Calculated properties

Q: What does HSE06 give for Sc6InN7 [I4/mmm]?
A: The calculated largest spacing between adjacent energy levels near the Fermi level is 1.115 eV and the calculated energy separation between the highest filled and lowest empty states is 1.115 eV.